Calculations on a lone aluminum adatom at a B step on Al(111) whose edge has tungsten in every second site with transition-state theory on PBEsol with r2SCAN+rVV10's prefactor (remark: the same calculation in r2SCAN+rVV10 missed its lab check on barriers; the added element's arrangement is assumed; only a scale, as the barrier is under 3 kT) yield a terrace site-to-site jump frequency per path at 25 °C of 1.5e+12 s⁻¹, a terrace site-to-site jump frequency per path at 100 °C of 1.7e+12 s⁻¹, a terrace site-to-site jump frequency per path at 250 °C of 1.8e+12 s⁻¹ and a terrace site-to-site jump frequency per path at 400 °C of 1.9e+12 s⁻¹.